Task: estimate the r²SCAN result for Cu at the [1-100](11-24) STGB in hcp Ru (tilt axis [1-100], boundary plane (11-24)) (lowest-energy site, one solute atom per 0.65 nm²).
Answer: d_min(Cu-Ru) at the Cu solute 2.72 Å, net atomic charge of the Cu solute (Bader) 0.07 e and Voronoi cell volume of the Cu solute 15.6 Å^3

Q: What does r2SCAN+rVV10 give for copper at the coincidence interface joining Ru(0001) to a graphene bilayer (most stable site, one solute atom per 0.82 nm², matched at 13:16 surface cells, rotated by 13.9°, graphene strained by -1% and -1%) (remark: an idealized interface, with no sites tried inside the graphene)?
A: The d_min(Cu-Ru) at the Cu solute is 2.57 Å, the d_min(Cu-C) at the Cu solute is 2.99 Å, the net atomic charge of the Cu solute (Bader) is 0.07 e, the magnetic moment of the Cu solute (Hirshfeld) is 0.00 μB and the Voronoi cell volume of the Cu solute is 14.6 Å^3.

Task: estimate the r²SCAN result for Cu at the coincidence interface of Ru(0001) with N-terminated wurtzite AlN(000-1) (most stable site, one solute atom per 0.76 nm², matched at 4:3 surface cells, rotated by 30°, AlN strained by 0.5% and 0.5%) (remark: an idealized interface, with no sites tried inside the AlN).
Answer: d_min(Cu-Ru) at the Cu solute 2.54 Å, d_min(Cu-N) at the Cu solute 2.77 Å, d_min(Cu-Al) at the Cu solute 3.18 Å, net atomic charge of the Cu solute (Bader) 0.21 e, magnetic moment of the Cu solute (Hirshfeld) 0.00 μB and Voronoi cell volume of the Cu solute 13.7 Å^3